Simulation summary

ScZrN2 (001) surface (space group #123), terminated by ScN over ZrN and, on the other side, terminated by ZrN over ScN by r2SCAN meta-GGA → γ_avg 1.56 J/m2, directionally averaged mean tensile surface stress f 3.4 N/m
Pb2CuO(PO4)(SO4) (space group #11) by r2SCAN meta-GGA → cell volume per atom 13 Å^3/atom
TiO(SO4) (space group Pnma), O vacancy, site 4a at 0 0 0 by HSE06 hybrid DFT (remark: further charges may be stable; The perfect crystal gains by a distortion that a defect or a carrier set off in another calculation, so it is probably unstable at 0 K, and these numbers are for the undistorted form) → ε(2+/+) − E_v 2.81 eV, E_c − ε(2+/+) 0.90 eV
NdEr3S6 (space group #11), Er antisite on the Nd site, in the growth limit that most favours this defect by r²SCAN with HSE06 band edges → formation energy at the VBM for charge state +2 0.20 eV, formation energy at the VBM for charge state +1 0.58 eV, formation energy at the VBM for charge state 0 0.27 eV